| Formula | Symmetry | Case | Theory | Remark | Result |
|---|---|---|---|---|---|
| orthorhombic CaCs2I3Cl | #71 | - | r2SCAN | - | direction-averaged optical dielectric constant 2.881; n_avg (long-wavelength limit, mean over directions) 1.697 |
| cubic ordered AgI0.25Cl0.75 | #221 | - | LDA | - | transverse elastic wave velocity in the polycrystal 1.352 km/s; Debye temperature Θ_D from the average sound velocity 165.1 K |
| MgHgSeTe | R3m | - | r2SCAN | - | min. optical phonon freq. at Γ (imag. as negative) 32.33 cm^-1 |
| monoclinic Mg3AsClI2 | #6 | - | LDA | - | effective mass of electrons 0.24 m_0 |
| SiGe | R-3m | - | LDA | - | computed E_g (direct) 0.372 eV |
| tetragonal CaFeO4 (calcium ferrate(VI)) | #82 | with the lattice vectors of CaRuO4 | r2SCAN | - | maximum spin magnetic moment on a single atom 1.327 μ_B |
| orthorhombic ordered AlP0.5Sb0.5 | #26 | - | PBEsol | - | atomic volume 24 Å³/atom |
| γ′-Co3Ta | - | - | r2SCAN+rVV10 | - | density of states N(E) averaged over approximately E_F ± 0.4 eV 0.791 states/eV per atom |
| orthorhombic ordered Hg0.8Cd0.2Se0.4Te0.6 | #44 | biaxial ε_∥ = -1%, (010) plane | PET-OMat-S (machine-learned potential) | - | min. optical phonon freq. at Γ (imag. as negative) 18.20 cm^-1 |
| tetragonal InZnAgMn | #99 | - | r2SCAN | - | magnetization M 0.9 Bohr magnetons per atom |
| rhombohedral In3B2AsSb4 | #160 | - | HSE06 | - | atomic volume 27 Å³/atom |
| orthorhombic ZnAu3 | #65 | with the lattice vectors of Au3Ag | HSE03 | doubtful | average v_F 12.70 10⁵ m/s |